DFT results

TASK gives O vacancy with 2 added H atoms near the amorphous ZrO2/amorphous Al2O3 interface (in the amorphous Al2O3, 0.1 Å away from interface 1) (remark: one site in one model; the glass itself may hold the carrier; the same calculation in HSE06 missed its lab check) a 0/-1 CTL referenced to the VBM of amorphous ZrO2 of 4.28 eV.